Computed values

According to HSE06 on r2SCAN geometries, an O atom (bonded to 3 In and 1 Zn at 2.06 to 2.22 Å) in a-InZnO (In:Zn = 1:1) (defect-free, quenched sample 6) (remark: such values missed their lab check; a learned potential made the glass) has a C_Q(¹⁷O) of -1.76 MHz.
At the LAK on r2SCAN geometries level, an O atom (bonded to 1 In and 2 Ga; 3.19 Å from the defect) at an O vacancy (charge 0; the missing O was bonded to 1 In and 2 Ga; nearest metals Ga at 1.6 Å, Ga at 2.1 Å, In at 2.2 Å, Ga at 3.0 Å and Ga at 3.3 Å) in amorphous In-Ga oxide (In:Ga = 1:5) (remark: such values missed their lab check; a learned potential made the glass) shows a C_Q(¹⁷O) of 3.93 MHz.
According to LAK on r2SCAN geometries, an In atom (bonded to 5 O; 3.97 Å from the defect) at interstitial H (charge -1; as H on metal; nearest metals In at 1.9 Å, In at 2.2 Å, Ga at 2.9 Å, Zn at 2.9 Å and In at 3.1 Å) in amorphous indium gallium zinc oxide with an atomic ratio of In:Ga:Zn = 10:1:1 (remark: such values missed their lab check, which had only other elements; a learned potential made the glass; usually not the lowest form at this charge) has a nuclear quadrupole interaction constant C_Q(¹¹⁵In) of -200 MHz.
At the DFT-r2SCAN level, a Ga atom (bonded to 5 O; 2.45 Å from the defect) at interstitial H (charge -1; as a hydroxyl; nearest metals Ga at 2.4 Å, Ga at 2.5 Å, In at 2.5 Å, Ga at 3.3 Å and Ga at 3.5 Å) in amorphous indium gallium zinc oxide with an atomic ratio of In:Ga:Zn = 1:4:1 (remark: such values missed their lab check; a learned potential made the glass; the structure isn't a minimum in HSE06; metals trap two of the electrons, and in HSE06 such forms are almost never as stable as charge +1; includes a lasting rearrangement of the glass) shows a nuclear quadrupole coupling constant C_Q of ⁷¹Ga of 16.4 MHz and an electric field gradient asymmetry parameter of 0.68.